AuRhTa2 (No. 47) | DFT-r2SCAN | C_abs/V of a small sphere in water (400–700 nm): 15 μm²/μm³ | C_abs/V of a small sphere in water (700–1350 nm): 4.8 μm²/μm³
CaPtSn (No. 62) | DFT-r2SCAN | C_abs/V of a small sphere in water (400–700 nm): 22 μm²/μm³ | C_abs/V of a small sphere in water (700–1350 nm): 6.8 μm²/μm³